Simulation summary

TiAl3 in I4/mmm, Nb substituting for Ti (site 2 of 2), 25% Nb | r2SCAN meta-GGA | density of states within about 0.4 eV of the Fermi energy 0.297 states/eV per atom
Cu4Ge in I4/m, tetragonal | DFT (PBEsol) | density of states within about 0.4 eV of the Fermi energy 0.268 states/eV per atom
Y2PtIn in P4/mmm, tetragonal, (110) facet, 7.5 Å thick film | DFT (PBEsol) | surface energy σ 1.10 J/m2
Ca3Pd2Ga3Ge in P-62m, hexagonal | r2SCAN+SOC (remark: doubtful: it includes the strain energy of another functional's geometry) | ΔH_f -0.63 eV atom⁻¹